[DFT-r2SCAN] TiRhGa [P-62m]: unscreened free-carrier plasma energy ħω_p = 1.72 eV, lowest plasmon energy ħω_pl = 14.26 eV, solar energy absorption of an opaque layer = 44 %, visible light transmittance of a 10 nm film = 14 %, bandwidth of hyperbolic dispersion = 0.00 eV, average interband ε₂ between 800 and 2500 nm = 31